* Ni2Cu3 (space group C2/m), (001) surface, 4.0 Å film: r²SCAN (remark: doubtful: it includes the strain energy of another functional's geometry) surface energy σ 2.46 J m⁻²
* alpha-Mn3O4, Fe substituting for Mn (site 1 of 2), 1/12 substitution: r2SCAN+rVV10 calculated largest spacing between adjacent energy levels near the Fermi level 0.499 eV, calculated E_gap (HOMO-LUMO) 0.000 eV
* (11-20)-oriented trigonal Al2AsBi surface (space group #156), slab thickness = 4.2 Å: HSE06 calculated lowest direct band-gap energy E_dir 2.219 eV
* trigonal titanium chromium selenide (TiCrSe2) (space group #164), (11-20) surface, slab thickness = 3.6 Å: PBE D(EF) 0.599 states/eV per atom, spin polarization P close to the Fermi level -40.75 %, largest atomic spin magnetic moment 3.602 μB